Simulation summary

Within scalar-relativistic Hartree-Fock, the gallium–strontium neutral-atom pair in isolation (lowest electronic state found, relative to the separated-atom limit) (remark: not checked against measurements) is found to have an interaction potential at an internuclear distance of 0.25 Å of 11911.7 eV, an interaction potential at an internuclear distance of 0.3 Å of 7647.6 eV, an interaction potential at an internuclear distance of 0.35 Å of 5129.9 eV, an interaction potential at an internuclear distance of 0.4 Å of 3591.8 eV, an interaction potential at an internuclear distance of 0.45 Å of 2558.5 eV and an interaction potential at an internuclear distance of 0.5 Å of 1874.4 eV.

Within PBEsol + defect scattering theory, a Cl interstitial defect (Cl_i) in Al3Nb (niobium trialuminide) (space group I4/mmm) (Strukturbericht D0_22) (remark: not checked against measurements; only the initial slope, as a whole at.% may add far less; may not be converged with the cell's size; another form has nearly the same energy) is found to have a direction-averaged residual resistivity per atomic percent in the dilute limit of 44.1 μΩ cm per at.%.

an isolated pair of neutral Ti and Cr atoms (lowest electronic state found, relative to the separate atoms) was studied in scalar-relativistic r2SCAN (remark: not checked against measurements), where its interaction potential at an internuclear distance of 0.5 Å equals 999.1 eV, its interaction potential at an internuclear distance of 0.6 Å equals 527.8 eV and its interaction potential at an internuclear distance of 0.7 Å equals 281.9 eV.

niobium gallium carbide MAX phase (space group P6_3/mmc) (r2SCAN-relaxed structure) was studied in DFT (PBEsol), where its a-axis ρ₀λ figure of merit in the constant-mean-free-path approximation equals 11.0 ×10⁻¹⁶ Ω m², its (ρ₀λ)_c, constant mean free path equals 22.1 ×10⁻¹⁶ Ω m² and its product of bulk resistivity and electron mean free path ρ_0λ (constant λ, conductivity averaged over directions) equals 13.2 ×10⁻¹⁶ Ω m².

The reaction C2H5S* + H* → EtSH at a full inhibitor layer of ethanethiol (bound by EtSH + OH* → C2H5S* + H2O; 4.5 per nm²) on amorphous Al2O3 with 7.2 OH/nm² (simulation cell cross-section 1.11 nm²) was studied in HSE06-D3(BJ)//r2SCAN+rVV10 (remark: r2SCAN+rVV10 missed its lab check on layers' densities and losses; one patch of a glass that a learned potential made; the slab has a lower form), where its reaction energy to the adsorbed products equals 0.77 eV, its overall reaction energy to the desorbed, non-interacting products equals 1.92 eV and its byproduct desorption energy, E_des equals 1.15 eV.

the surface reaction MoOI_ads → MoO_ads + I_ads on single-crystal Mo(111) was studied in harmonic transition-state theory on r2SCAN+rVV10//rev-vdW-DF2 (remark: the same calculation in rev-vdW-DF2 missed its lab check on barriers), where its lg(k_fwd/s⁻¹) at 200 °C equals 6.0, its lg(k_fwd/s⁻¹) at 300 °C equals 7.1, its lg(k_fwd/s⁻¹) at 400 °C equals 7.9 and its base-10 logarithm of the per-site reverse rate constant in s⁻¹ at 300 °C and unit coverages equals 6.5.

the symmetric (221)[1-10] tilt boundary of a β-Sn bicrystal was studied in RPBE (remark: the same calculation in r2SCAN missed its lab check; the boundary is a wide layer), where its GB energy equals 0.198 J/m2.

the reaction Al(N(CH3)2)(acac)* → Al(N(CH3)2)* + acac* on Al-terminated RuAl(100) (acac: acetylacetonate) was studied in rev-vdW-DF2 (remark: this method missed its lab check), where its E_a from the adsorbed reactant equals 1.71 eV.

Within HSE06 on r2SCAN geometries, an O atom (bonded to 1 In, 1 Ga and 1 Zn; 2.72 Å from the defect) at an O vacancy holding one H (charge -1; as H on metal; the missing O was bonded to 2 Ga and 1 Zn; nearest metals Zn at 1.6 Å, Ga at 1.8 Å, Ga at 1.9 Å, Zn at 3.2 Å and In at 3.3 Å) in amorphous form of InGaZnO4 (remark: such values missed their lab check; a learned potential made the glass; it may ionize in a larger cell; metals trap two of the electrons, and in HSE06 such forms are almost never as stable as charge +1) is found to have a ¹⁷O quadrupole coupling constant (C_Q) of 4.29 MHz.

Within rev-vdW-DF2, adsorbed CH3C on the Al/Sc-terminated (111) surface of Al3Sc (cell cross-section 1.16 nm^2) (remark: the surface itself rearranges) is found to have a work function Φ at 5.2 nm⁻² of 3.69 eV, a mean Bader charge per adsorbate at 5.2 per nm² of -2.05 e, a work function Φ at 6.0 nm⁻² of 3.76 eV, a mean Bader charge per adsorbate at 6.0 per nm² of -2.00 e, a work function Φ at 8.6 nm⁻² of 3.52 eV and a work function Φ at 9.5 nm⁻² of 3.30 eV.

atomic H coadsorbed with 6.0 preadsorbed N atoms per nm² on Rh(111) (cell cross-section 1.01 nm^2) was studied in r2SCAN+rVV10//rev-vdW-DF2 (remark: the same calculation in rev-vdW-DF2 missed its lab check on clean surfaces; the layer rearranges into a lower form than its reference; the slab's lower magnetic state isn't used), where its ΔE_f (vs. H2(g)) equals -0.42 eV and its change in adsorption energy relative to the clean surface (positive = weaker binding) equals 0.22 eV.

Within scalar-relativistic LDA, the bromine–hafnium neutral-atom pair in isolation (lowest electronic state found, relative to the separated-atom limit) (remark: not checked against measurements) is found to have an interaction potential at an internuclear distance of 0.35 Å of 8620.2 eV, an interaction potential at an internuclear distance of 0.4 Å of 5859.8 eV, an interaction potential at an internuclear distance of 0.45 Å of 4122.5 eV, an interaction potential at an internuclear distance of 0.5 Å of 2964.9 eV, an interaction potential at an internuclear distance of 0.6 Å of 1556.1 eV and an interaction potential at an internuclear distance of 0.7 Å of 861.1 eV.

the gas-phase ion-pair formation e⁻ + Fe(CO)4(NCMe) → Fe(CO)3(NCMe)⁻ + CO⁺ + e⁻ (NCMe: acetonitrile) was studied in ωB97M-V//ωB97X-D3(BJ) (remark: not checked against measurements; the double hybrid and the other functionals disagree), where its reaction threshold energy from thermochemistry at 0 K equals 14.63 eV.

Within harmonic transition-state theory on rev-vdW-DF2, the reaction C2H2* → 2 CH* on Mo/Si-terminated tetragonal MoSi2(110) (remark: this method missed its lab check on barriers) is found to have a lg(k_fwd/s⁻¹) at 200 °C of -3.4, a lg(k_fwd/s⁻¹) at 300 °C of -0.4, a lg(k_fwd/s⁻¹) at 400 °C of 1.6, a base-10 logarithm of the per-site reverse rate constant in s⁻¹ at 300 °C and unit coverages of -8.0 and a log10 of the reactive sticking probability at 300 °C of 0.0.

Within RPBE at r2SCAN's lattice, the Sr-N pair (Sr_Hf–N_O) in ferroelectric orthorhombic hafnium oxide (charge 0, at a 3-fold site of O, C1 symmetry, local vibrational mode: the only one, mainly a stretch of O-N) (remark: its lab check passed, but had no case like this) is found to have a harmonic wavenumber ν̃ of 980 cm⁻¹.

A Ga atom (bonded to 6 O; 2.88 Å from the defect) at interstitial H (charge -1; as a hydroxyl; nearest metals Ga at 2.4 Å, Ga at 2.7 Å, Ga at 2.8 Å, Ga at 2.9 Å and Ga at 3.1 Å) in amorphous form of Ga2O3 was studied in LAK on r2SCAN geometries (remark: such values missed their lab check; a learned potential made the glass; metals trap two of the electrons, and in HSE06 such forms are almost never as stable as charge +1), where its ⁷¹Ga quadrupole coupling C_Q (eQV_zz/h) equals 6.0 MHz.

Within harmonic transition-state theory on rev-vdW-DF2, I atom transfer from adsorbed CH3I to the Al-terminated θ-CuAl2(001) surface, leaving CH3* (remark: this method missed its lab check on barriers) is found to have a lg(k_fwd/s⁻¹) at 200 °C of 6.3, a lg(k_fwd/s⁻¹) at 300 °C of 7.3, a lg(k_fwd/s⁻¹) at 400 °C of 8.0, a base-10 logarithm of the per-site reverse rate constant in s⁻¹ at 300 °C and unit coverages of -7.2 and a log10 of the reactive sticking probability at 300 °C of -3.1.

Within r2SCAN meta-GGA, a free-standing 3.07 nm thick (111) film of CoSi2 (space group Fm-3m) (30 atomic layers, both faces Si-terminated and cut 0.77 Å above the next Co layer, with 8.2 N atoms/nm² adsorbed in an ordered layer on the top face, 300 K, current along [1-21]) (remark: not checked against measurements; the adsorbed layer is unstable against desorbing as molecules) is found to have a width-normalised Sharvin conductance G_Sh/W of 27.7 G₀/nm, a ballistic conductance per unit area of 0.699 ×10¹⁵ S/m², a ballistic conductance per area normalized to the bulk value of 0.861, a σ/σ_bulk in the constant relaxation time approximation with τ = τ_bulk of 0.670 and a ballistic conductance normalized to the clean-film value in the same crystallographic direction of 0.918.

Within HSE06 on r2SCAN geometries (VASP), B on Ga's site at the antiphase boundary on (110) in GaSb (space group F-43m) (charge 0, relative to its site in the bulk) (remark: not checked against measurements) is found to have a segregation energy at a site with 1 gallium and 3 antimony neighbours, 1.0 Å from the fault centre of -0.225 eV and a relative energy of the site adjacent to 4 antimony atoms at a distance of 3.3 Å from the middle of the fault of -0.002 eV.

an antiparallel bilayer of MoS2 sliding from AbA BaB to AbA CbC stacking (site letters run upward through the stack, cations lowercase and anions uppercase) was studied in DFT-LDA (remark: not checked against measurements; the LDA lacks long-range dispersion), where its interlayer binding energy for AbA BaB stacking equals 13.08 meV Å⁻².

A C interstitial defect (C_i) in Ru (ruthenium) (space group P6_3/mmc) (C in its ground-state site, adjacent to 6 Ru, carbon reference state: diamond) was studied in r2SCAN+rVV10 on rescaled r2SCAN geometries (remark: the same calculation in r2SCAN missed its lab check on heats of solution), where its solution energy E_sol excluding zero-point energy equals 1.68 eV.

A Cl atom (in ClSn; bonded to Sn, and to Al of the surface) of reacted SnCl4 (split into Cl3Sn (on Al and Ni) and Cl (on Al and Ni)) on bare NiAl(110) (coverage 1.08 per nm²) was studied in r2SCAN on r2SCAN+rVV10 geometries (remark: other products may be lower), where its ground-state Bader charge of Cl equals -0.74 e, its final-state partial charge on Cl from Bader analysis, including the charge of the core hole equals -0.10 e and its increase in the adsorbate's Bader electron population with the core hole (an overestimate of the charge transfer) equals 0.56.

C on Si's site in alpha-quartz SiO2 (space group P3221) (net spin 1 μB at charge -1 and 0 μB at charge -2) was studied in HISS (remark: it has rearranged away from the named sites; one charge is never the lowest (negative U); the same atoms are lower as another defect), where its configuration-coordinate difference ΔQ between the q = -1 and q = -2 equilibrium geometries equals 3.48 amu^½ Å and its maximum atomic displacement between charge states -1 and -2 equals 0.35 angstrom.

Ta single atom on divacancy-defective freestanding h-BN monolayer was studied in rev-vdW-DF2 on r2SCAN+rVV10 geometries (remark: not checked against measurements; leaving the opening costs more), where its ΔE‡ for passage through the sheet, relative to the landing site equals 0.98 eV.